Simulation summary

DFT-r2SCAN run on Ni3C (trinickel carbide) in R-3c, #167, substitutional Ir on the Ni site, 1 of 24 replaced finished: lattice constant a = 4.568 Å, lattice constant c = 12.91 Å, mean distance from the doped site to its 2 nearest neighbours = 1.955 Å, change in volume per atom = 1.592 %